tetragonal KNbO3 (+2.25% biaxial strain parallel to (001)) was studied in DFT (LDA) (remark: doubtful), where its birefringence (extraordinary less ordinary index) equals -0.069. As measured, unstrained KNbO3 (orthorhombic, Amm2) has a size of the birefringence of 0.1789 (single crystal, at 532 nm).
Within DFT-PBEsol, an atomically thin sheet of NbS2 is found to have a work function of 6.1 eV.